First-principles data

Calculations on the etch step (*O)3Si(CH3) + HF(g) + NH3(g) → (*O)2SiF(CH3) + *OH + NH3(g) (HF breaking the Si-O back bond, with NH3 as the proton's relay) on α-cristobalite SiO₂(101) surface with 4.9 Si-CH₃ groups per nm² (1.63 nm² cell) with transition-state theory on HSE06-D3(BJ)//r²SCAN+rVV10 (remark: r2SCAN+rVV10 missed its lab check on barriers; the saddle may be that of another motion) yield a decadic logarithm of the barrier-crossing rate constant in s⁻¹ from the adsorbed state at 25 °C of -11.7, a decadic logarithm of the barrier-crossing rate constant in s⁻¹ from the adsorbed state at 250 °C of -2.0 and a decadic logarithm of the barrier-crossing rate constant in s⁻¹ from the adsorbed state at 600 °C of 3.1.